When anatase TiO2 with 1 Be for Ti and 1 O vacancy in 12 formula units (lowest arrangement found, stress-free, space group Cm, the ideal anatase cell's axes a ≤ b) is calculated with DFT-LDA (remark: not checked against measurements; includes local shifts around the defects), the polar displacement parallel to a averaged over titanium sites is 0.000 angstrom, the mean polar off-centring of titanium along the b axis is 0.062 angstrom, the avg. Ti polar shift ∥ c is 0.027 angstrom and the ionic polarisation (point-charge model, formal valences) is 8.2 μC/cm².
We ran r2SCAN on PBEsol geometries on Al randomly substituted for Mo in Mo (space group Im-3m) (concentration of 3.0 per 100 host sites) and found that its estimated relative weight of Mo states in the Fermi-level PDOS is 100 % and its estimated relative weight of Al states in the Fermi-level PDOS is 0.0 %.
We ran PBEsol ΔSCF on r2SCAN+rVV10 geometries on a surface Si atom (bonded to 3 Co and 3 Si, and to C of the adsorbate; level with the adsorbate-free surface's top heavy atom) beside intact adsorbed CH3 on bare CoSi2(111), ending in a Si-Co-Si trilayer (coverage 0.91 per nm²) (remark: its lab check passed, but had no case like this) and found that its Si 2p3/2 binding energy (referenced to the Fermi level, calibrated to one measured line) is 99.17 eV and its ΔBE(Si 2p3/2) vs. the substrate peak is -0.41 eV.
When [Ga(C2H8N2)(H2O)4]³⁺(aq) ⇌ [Ga(C2H8N2)(OH)(H2O)3]²⁺(aq) + H⁺(aq) (ligand, in any protonation state: ethylenediamine) is calculated with ωB97M-V/SMD//B3LYP-D4 with 12 explicit outer waters (remark: this method missed its lab check; the method's mean absolute error on like measurements is 1.6 log units), the pKa value at 25 °C is 4.6 and the standard Gibbs free energy change for the reaction at 25 °C is 26.3 kJ mol⁻¹.
When one Zn atom on free-standing graphene with a four-atom hole (one C and its three neighbours) is calculated with rev-vdW-DF2 on r2SCAN+rVV10 geometries (remark: the same calculation in r2SCAN+rVV10 missed its lab check; a lower path may be missing), the energy at the penetration transition state, referenced to the free atom is 1.21 eV and the energy relative to an adatom on the pristine sheet at the transition state for passing through is 1.34 eV.
We ran r2SCAN meta-GGA on a Ga atom (neighbours O at 1.77, 1.77 and 1.80 Å; nearest metal In at 3.17 Å; 2.23 Å from the defect) at an O vacancy (charge +2; the missing O was bonded to 2 In, 1 Ga and 1 Zn; nearest metals Ga at 2.2 Å, In at 2.3 Å, In at 2.6 Å, Zn at 3.7 Å and Zn at 3.7 Å) in amorphous InGaZnO4 of low density (5.53 g/cm³) (remark: such values missed their lab check; a learned potential made the glass; includes a lasting rearrangement of the glass) and found that its C_Q (e²qQ/h) of ⁷¹Ga is 64.4 MHz and its electric field gradient asymmetry parameter is 0.10.
When off-center O on Cu's site in Cu2Al3 (space group P-3m1) is calculated with RPBE + defect scattering theory (remark: not checked against measurements; another form has nearly the same energy), the Δρ0,avg/c in the dilute limit is 20.3 μΩ cm per at.%.
When the gas-phase reaction Ru(dmbd)(CO)2 + Si(NH2)4 → RuH(NHSi(NH2)3)(dmbd)(CO)2 (second reactant: a molecular model of an amino group; surface modeled: silicon nitride; dmbd: 2,3-dimethylbutadiene) is calculated with ωB97X-D3(BJ), the activation entropy at 298 K and 1 bar relative to the separated reactants on the singlet surface is -184.4 J/(mol K) and the ZPVE term in the enthalpy barrier for the singlet channel with respect to infinitely separated reactants is -7.6 kJ mol⁻¹.
We ran r2SCAN+rVV10 on one H2 molecule in hydrogenated amorphous silicon carbide (SiC:H) with 42% H (modelled as Si40C44H60) (at one cell's lowest site, centred 2.74 Å from the nearest atom of the undisturbed glass, closest contact H to H 2.60 Å, at rest) (remark: the glass is a bond-switching model) and found that its net Bader charge on the molecule is 0.00 e, its intramolecular bond length is 0.747 angstrom, its largest single-atom displacement of the glass network is 0.05 angstrom and its glass deformation energy E_def is 0.00 eV.
When the reaction 2 MoOCl4(g) + 7/6 Si3H8(g) → MoSi2(s) + MoO2Cl2(g) + 3/2 SiCl4(g) + 14/3 H2(g) is calculated with r2SCAN+rVV10//rev-vdW-DF2 (remark: this method missed its lab check, putting depositions too far uphill), the ΔE_rxn (electronic) is -5.99 eV, the ΔG_rxn (200 °C, each gas at 1 bar) is -7.95 eV, the ΔG_rxn (300 °C, each gas at 1 bar) is -8.32 eV and the ΔG_rxn (400 °C, each gas at 1 bar) is -8.69 eV.
We ran r2SCAN+rVV10 on the reaction O-H* + Hf(MeCp)2Me2 → O-Hf(MeCp)2Me* + CH4 (Hf(MeCp)2Me2 = dimethylbis(methylcyclopentadienyl)hafnium) at a full inhibitor layer of bis(dimethylamino)dimethylsilane (bound by SiMe2(NMe2)2 + H* → SiC4H12N* + C2H7N; 1.7 per nm²), less one molecule per cell, on a-HfO2 slab with 6.7 surface OH per nm² (supercell area of 1.19 nm²) (remark: not checked against measurements; one patch of a glass that a learned potential made) and found that its transition-state energy referenced to the reactants at infinite separation is -0.27 eV, its ETS − EIS, with the adsorbed state as initial state (IS) is 1.04 eV, its inhibitor-induced shift in transition-state energy (inhibited minus uninhibited surface, each at its best site) is 0.24 eV, its reaction energy to the adsorbed products, relative to the separated reactants is -2.27 eV and its reaction energy to the fully separated products, referenced to the separated reactants is -1.99 eV.
We ran RPBE ΔSCF on r2SCAN+rVV10 geometries on a Cl atom (bonded to Al, and to Al of the surface; one of 2 alike) of intact adsorbed AlCl3 on clean NiAl(110) surface (1.08 nm⁻² coverage) (remark: its lab check passed, but had no case like this) and found that its Cl 2p3/2 binding energy (referenced to the Fermi level, calibrated to one measured line) is 198.92 eV.
We ran B2GP-PLYP-D3(BJ)//ωB97X-D3(BJ) on the gas-phase reaction e + PdBr2 → PdBr + Br⁺ + 2e (remark: not checked against measurements) and found that its thermodynamic energy threshold E_thr at 0 K is 13.64 eV.
When single Sn adatom on a free-standing pristine 1H-WS2 monolayer (adsorption site, 81-atom periodic sheet) is calculated with r2SCAN+rVV10, the E_HOMO − E_vac (atom side) is -4.63 eV and the lowest unoccupied molecular orbital (LUMO) energy with respect to the vacuum on the atom's side of the sheet is -3.92 eV.
When an interstitial hydrogen impurity just beneath the (111) face of rhodium (least tightly bound of 6 adsorbed H per cell (10.6 per nm²), incorporated at its most favorable site up to 2.15 Å into the slab, with the others kept on the surface) is calculated with rev-vdW-DF2, the height of the hydrogen atom over the uppermost atoms of the pristine surface is -0.86 angstrom, the distance between H and the closest Rh atom is 1.83 angstrom, the distance between H and its nearest H neighbour in the adsorbed layer is 3.29 angstrom and the Bader charge on H is -0.07 e.
We ran PBE0-D3(BJ)//ωB97X-D3(BJ) on the gas-phase dissociative electron attachment e⁻ + SnCl2(OH) → SnCl(OH)⁻ + Cl (remark: not checked against measurements) and found that its thermodynamic energy threshold E_thr at 0 K is 0.76 eV.